Computed values

[DFT-r2SCAN] amorphous InGaZnO4 of low density (5.24 g/cm³), O atom (bonded to 2 In and 1 Zn; 2.90 Å from the defect) at an O vacancy holding one H (charge +1; as H on metal; the missing O was bonded to 1 In, 2 Ga and 1 Zn; nearest metals Ga at 2.0 Å, Ga at 2.0 Å, Zn at 2.1 Å, In at 2.4 Å and Zn at 3.7 Å) (remark: such values missed their lab check; a learned potential made the glass; the structure isn't a minimum in HSE06): ¹⁷O quadrupolar coupling constant C_Q = 3.94 MHz, EFG tensor asymmetry = 0.56
[r2SCAN with semicore states] In-Ga-Zn oxide (amorphous, 2:1:1 metal atomic ratio), O atom (bonded to 3 In and 1 Ga at 1.84 to 2.61 Å), defect-free, quenched sample 3 (remark: such values missed their lab check; a learned potential made the glass): ¹⁷O quadrupolar coupling constant C_Q = 4.83 MHz